First-principles data

Compound & Space group & System & Method & Average DOS within approximately ±0.4 eV of the Fermi level [states/eV per atom] \\
\hline
As2 Hf1 S2 Zr1 & C2 & neutral H at an interstitial site, 30-atom supercell & SOGGA & 0.146 \\
Ag$_{7}$Cu intermetallic & Cmmm & neutral Cu vacancy defect, 32-atom supercell & HSE12s & 0.220 \\